First-principles data

At the r²SCAN level, alpha-tungsten monoboride (at T = 600 K) (remark: metallic, and in good metals electrons carry most of the heat; by r2SCAN, their part is 49 W/(m K) at 300 K; the lattice part leaves out scattering by electrons, so may be too high) shows a phononic part of the thermal conductivity for heat flow along the crystallographic a axis of 13 W/(m·K), a κL,b of 13 W/(m·K) and a κL along c of 10 W/(m·K).